| compound | symmetry | system | method | result |
|---|---|---|---|---|
| MoSi₆VZr | P2 | (001) in-plane biaxial strain of +0.8% | RPBE | electronic density of states near the Fermi level (within about 0.2 eV) 0.373 states/eV per atom |
| Ni$_{2}$GeSi | No. 31 | biaxial ε$_{∥}$ = +1%, (010) plane | PBE | cell length a 3.437 Å; cell parameter along the b axis 5.276 Å; cell parameter along the c axis 5.789 Å; D$_{calc}$ 6.900 g cm⁻³; mean NN distance 2.325 Å; min. Ge–1NN distance 2.364 Å |
| MoZrS4 | Cmmm | - | AM05 | electronic density of states near the Fermi level (within about 0.2 eV) 0.768 states/eV per atom |
| Ag | Fm-3m | at 2 GPa | TPSS | electronic density of states near the Fermi level (within about 0.2 eV) 0.262 states/eV per atom; avg. Fermi velocity v$_{F}$ 14.26 10⁵ m/s |